Calculated properties

We ran ωB97X-D3(BJ) on gaseous SbO2F⁻ (doublet, anion of: fluorodioxoantimony) and found that its harmonic wavenumber (mode 1 of 6 in ascending order) is 213 cm-1, its harmonic wavenumber (mode 2 of 6 in ascending order) is 216 cm-1, its harmonic wavenumber (mode 3 of 6 in ascending order) is 230 cm-1, its harmonic wavenumber (mode 4 of 6 in ascending order) is 522 cm-1, its harmonic wavenumber (mode 5 of 6 in ascending order) is 718 cm-1 and its harmonic wavenumber (mode 6 of 6 in ascending order) is 761 cm-1.